Ag<sub>6</sub>InBi in P-6m2; r2SCAN meta-GGA; energy width ΔE of the hyperbolic window: 0.00 eV; interband ε<sub>2</sub> averaged over 800–2500 nm: 54
Mg<sub>6</sub>Rh<sub>2</sub>Ag in P-3m1; r2SCAN meta-GGA; energy width ΔE of the hyperbolic window: 0.00 eV; interband ε<sub>2</sub> averaged over 800–2500 nm: 28